{"compound": "dipotassium dimolybdate", "space_group": "P-1, #2", "method": "HSE06", "computed E_gap [eV]": 4.79}